Computed values

r²SCAN gives ZnAuRhHf (I-4m2, #119) an average Bader volume of Hf of 12.7 Å³, an average Bader volume of Rh of 18.4 Å³, an average Bader volume of Au of 20.4 Å³ and an average Bader volume of Zn of 12.7 Å³.